Calculated properties

Task: estimate the LAK with a full core hole on r2SCAN geometries result for an O atom (neighbours Ga at 1.81 Å (which has 4 O), Ga at 1.82 Å (4 O), Ga at 1.92 Å (3 O); 3.01 Å from the defect) at an O vacancy (charge 0; the missing O was bonded to 3 Ga; nearest metals Ga at 1.6 Å, Ga at 1.6 Å, Ga at 2.7 Å, Ga at 3.1 Å and Ga at 3.6 Å) in Ga2O3 (amorphous) (broadened by 1 eV, energy scale aligned to the experimental peak of ZnO) (remark: not checked against measurements; a learned potential made the glass).
Answer: peak cross-section of the O K-edge absorption (1st of 2 peaks) 1.36 Mb and peak cross-section of the O K-edge absorption (2nd of 2 peaks) 0.36 Mb

Task: estimate the r2SCAN-D4/SMD//B3LYP-D4 with no outer waters and a literature proton hydration energy result for the aqueous equilibrium [Cu(C10H13N2O8)(H2O)]²⁻ ⇌ [Cu(C10H12N2O8)(H2O)]³⁻ + H⁺ (ligand, in any protonation state: ethylenediaminetetraacetate) (remark: the same calculation in ωB97M-V/SMD missed its lab check; the method's mean absolute error on like measurements is 4.0 log units).
Answer: pKa at 25 °C 12.2

Task: estimate the r2SCAN ΔSCF on r2SCAN+rVV10 geometries result for a surface Pd atom (bonded to H and 9 Pd, and to 2 B of the adsorbate; 0.1 Å above the adsorbate-free surface's top heavy atom) beside reacted B2H6 (split into B2H5 (on Pd) and H (on Pd)) on adsorbate-free Pd (111) facet (surface coverage 0.95 nm⁻²) (remark: its lab check passed, but had no case like this; other products may be lower).
Answer: core-level Pd 3d5/2 binding energy (from the Fermi level, calibrated to one measured line) 336.19 eV, core-level Pd 3d5/2 binding-energy shift (relative to the substrate's own line) 1.11 eV, initial-state part of the Pd 3d5/2 shift (relative to the substrate's own line) 0.66 eV and final-state (screening) part of the Pd 3d5/2 shift (relative to the substrate's own line) 0.45 eV

Task: estimate the DFT (r2SCAN) result for an O atom (bonded to 3 In and 1 Ga; 3.43 Å from the defect) at an O vacancy holding one H (charge -1; as H on metal; the missing O was bonded to 3 In and 1 Ga; nearest metals In at 1.9 Å, In at 2.0 Å, Ga at 2.1 Å, In at 2.7 Å and Ga at 3.7 Å) in In-Ga-O in the amorphous phase (In:Ga at. ratio 3:1) (remark: such values missed their lab check; a learned potential made the glass; it may ionize in a larger cell; metals trap two of the electrons, and in HSE06 such forms are almost never as stable as charge +1).
Answer: quadrupole coupling C_Q of ¹⁷O 1.65 MHz and field-gradient asymmetry η 0.78

Task: estimate the optB86b-vdW on r2SCAN geometries result for Sb replacing Ni in nickel silicide NiSi2 (Fm-3m) (remark: not checked against measurements).
Answer: solution energy (against bulk Sb and bulk Ni) 5.28 eV

Task: estimate the rev-vdW-DF2 result for CHCOH on Rh(100).
Answer: zero-point energy change on adsorption 0.07 eV, net Bader charge on the adsorbate -0.27 e, work function change on adsorption (one adsorbate per 1.16 nm²) -0.12 eV and highest harmonic wavenumber of the adsorbate 3550 cm-1

Task: estimate the r2SCAN+rVV10 result for (001)-oriented polar orthorhombic Hf0.5Zr0.5O2 (space group Pca2_1) between short-circuited tantalum-terminated TaN(111) electrodes (8 cation planes thick, ordered alloy, rock-salt TaN strained to fit the film, abrupt single-domain model, polarization counted from cubic fluorite, with 1/2 O removed and 1/2 F added for each outermost cation at its top interface, polarized away from the top interface) (remark: not checked against measurements; an electrode reconstructed in the reference capacitor).
Answer: shift of the top interface's electron barrier from the stoichiometric interface's 0.19 eV

Task: estimate the ωB97M(2)//PBE0-D3(BJ) result for the gas-phase reaction CH3CH2NCH2 → C2H5 + CH2N.
Answer: reaction enthalpy at 298 K 311.5 kJ/mol

Task: estimate the DFT (r2SCAN) result for BP (F-43m) with 6.25% of the B atoms replaced by Ge (2.7×10²¹ cm⁻³) (periodic charge-neutral doping, pristine r2SCAN lattice constants, SOC not included) (remark: the same calculation in HSE06 missed its lab check).
Answer: theoretical change in the band gap (undoped host with as many electrons in jellium) -0.020 eV, optical effective mass (undoped host with as many electrons in jellium) 0.443 m_e and unscreened plasma energy (undoped host with as many electrons in jellium) 2.89 eV

Q: What does ωB97M-V//r2SCAN+rVV10 with a CCSD(T) cluster correction give for the reaction BH3(g) + H* → BH2* + H2(g) (exchange with a surface group; the two bonds swap partners) at a surface Si atom on H-terminated Si(001)-(2×1) with one subsurface C atom directly below the reaction site (periodic surface cell, 2.36 nm²) (remark: not checked against measurements; a barrierless path may exist; a higher saddle may lie on the way; the saddle covers only a later part of the step; the saddle covers only part of the step; the saddle may be that of another motion)?
A: The reverse barrier (from the adsorbed products) is 0.07 eV.

Task: estimate the r2SCAN+rVV10 result for antipolar orthorhombic (Pbca) HfO2 with Gd on 6.25% of the cation sites and compensating vacancies on 1.56% of the O sites (clamped to the polar phase's (111) plane at +1% biaxial strain, in its own lowest orientation, one quasi-random Hf30Gd2O63 cell).
Answer: volume per cation site 33.86 Å³ and mean in-plane stress (positive if tensile) 4.1 GPa

Task: estimate the hybrid DFT (HSE06) result for a pair made of Ta replacing Hf and Y replacing Zr in ordered Hf0.5Zr0.5O2 (Pc) (polar orthorhombic phase, Hf and Zr in alternate (001) planes, charge -1, spin 1/2, about C1 symmetry, nucleus: Hf with 7 O at 2.05 to 2.28 Å, 3.79 Å from the atom with the most spin).
Answer: net spin on the atom (in its Voronoi cell) 0.004 electrons and net d spin on the atom (in its PAW sphere) 0.003 electrons